First-principles data

PdAu3Cu3Sn5 (Cm), neutral Au antisite on the Sn site (AuSn) (site 2 of 5), 36-atom cell, from the pure elements by PET-OMat-S (machine-learned potential) → E_f 0.54 eV
Sr3Mg2Au3Sn (Amm2), (010) surface, 13.5 Å film by HSE12s (remark: doubtful: it includes the strain energy of another functional's geometry) → surface energy 0.77 J/m²